{"formula": "Y2CdSe4", "sg": "P3m1", "xc": "revTPSS", "orientationally averaged effective hole mass (harmonic average) [m0]": 1.821}